DFT results

r2SCAN run on NiUAs2 (space group P4/nmm), (112) slab finished: work function = 4.00 eV
r2SCAN run on TaYN2 (space group Pnma), (111) slab finished: work function = 3.16 eV
r2SCAN run on Al9Ga2La3 (space group Immm), (123) slab finished: work function = 3.80 eV
r2SCAN run on HfCuSiAs (space group P4/nmm), (113) surface finished: work function = 4.49 eV
r2SCAN run on Al2Ga2La (space group I4/mmm), (112) slab finished: work function = 3.91 eV
r2SCAN run on Lu5Ge3 (space group P6_3/mcm), (0001) slab finished: work function = 2.58 eV
r2SCAN run on C14 Be2V (space group P6_3/mmc), (11-22) slab finished: work function = 4.37 eV
r2SCAN run on Sc5Ge3 (space group P63/mcm), (10-12) surface finished: work function = 3.72 eV